Calculated properties

- La12Pd25PtZn8 (Pm-3m): r²SCAN+rVV10 DOS within ~0.4 eV of E_F 0.381 states/eV per atom